vdW-DF-C09 run on K3CrMo2O6 (space group C2/m) (remark: not the ground state; doubtful: it includes the strain energy of another functional's geometry) finished: ΔEf = -1.93 eV atom⁻¹
r²SCAN+SOC run on HfZr3Ta4N4 (space group I4mm) finished: D(E) averaged from about 0.4 eV below to about 0.4 eV above EF = 0.420 states/eV per atom, energy relative to the composition-weighted average of ZrTaN and HfTaN in their P4/nmm forms = 1.049 meV atom⁻¹